rock-salt MgO with 3 Be for Mg in 16 formula units, lowest arrangement found, stress-free, space group Cm, pseudocubic axes a ≤ b ≤ c | r2SCAN+rVV10 (remark: not checked against measurements; includes local shifts around the defects) | mean polar displacement Δ_Mg along a 0.024 Å | site-averaged Mg polar displacement δb 0.057 Å | average polar shift of Mg in the c direction 0.057 Å | P_ionic from formal oxidation states 32.0 μC cm⁻²
rock-salt MgO with 4 Be for Mg in 16 formula units, one quasi-random cell, (001) film at +1% biaxial strain, space group P1, pseudocubic axes a ≤ b | DFT-PBEsol (remark: not checked against measurements; includes local shifts around the defects) | mean polar displacement Δ_Mg along a 0.052 Å | site-averaged Mg polar displacement δb 0.056 Å | average polar shift of Mg in the c direction 0.069 Å | P_ionic from formal oxidation states 51.4 μC cm⁻²
a (001) superlattice of rock-salt MgO and BeO, 7 and 1 cation planes in turn, stress-free, space group P21, pseudocubic axes a ≤ b | r2SCAN+rVV10 (remark: not checked against measurements; functionals give different space groups) | mean polar displacement Δ_Mg along a 0.000 Å | site-averaged Mg polar displacement δb 0.036 Å | average polar shift of Mg in the c direction 0.000 Å | P_ionic from formal oxidation states 13.5 μC cm⁻²
Be-doped rock-salt MgO (4 Be replacing Mg in 16 formula units), one quasi-random cell, (001) film clamped to the lattice of TiN, space group P1, pseudocubic axes a ≤ b | r2SCAN+rVV10 (remark: not checked against measurements; includes local shifts around the defects) | mean polar displacement Δ_Mg along a 0.055 Å | site-averaged Mg polar displacement δb 0.058 Å | average polar shift of Mg in the c direction 0.066 Å | P_ionic from formal oxidation states 53.0 μC cm⁻²
Be-doped rock-salt MgO (6 Be replacing Mg in 16 formula units), single SQS, zero stress, space group P1, pseudocubic axes with a ≤ b ≤ c | DFT (LDA) (remark: not checked against measurements; the rock-salt cell is probably only metastable; the rock-salt cell is far from its ideal form; includes local shifts around the defects) | mean polar displacement Δ_Mg along a 0.070 Å | site-averaged Mg polar displacement δb 0.036 Å | average polar shift of Mg in the c direction 0.080 Å | P_ionic from formal oxidation states 38.4 μC cm⁻²